Computed values

Calculations on La8Pt2Se2TeS3 (space group C2/m) (-1.5% biaxial strain in the (100) plane) with HISS yield an average DOS within approximately ±0.4 eV of the Fermi level of 0.455 states/eV per atom, a strain-induced change in total energy of 7.252 meV atom⁻¹ and a mean in-plane normal stress in the tension-positive convention of -2.945 GPa.
Calculations on the U-Pt-Sn compound UPt4Sn (space group F-43m) with PBEsol yield a min. optical phonon freq. at Γ (imag. as negative) of -51.26 1/cm.